When cubic TiNbN₂ [Fd3̄m] is calculated with DFT (LDA) (remark: doubtful: it includes the strain energy of another functional's geometry), the formation enthalpy is -1.80 eV per atom.